First-principles data

RPBE ΔSCF on r2SCAN+rVV10 geometries run on pristine RuAl(110), surface Ru atom (bonded to 6 Al and 4 Ru, and to C and Ga of the adsorbate; 0.2 Å above the adsorbate-free surface's top heavy atom) beside intact adsorbed GaEt3, at a coverage of 1.00/nm² (remark: its lab check passed, but had no case like this; partly dissociated, with a bond stretched by over 18%; at best metastable, as a reacted form is lower) finished: core-level Ru 3d5/2 binding-energy shift (relative to the substrate's own line) = 0.24 eV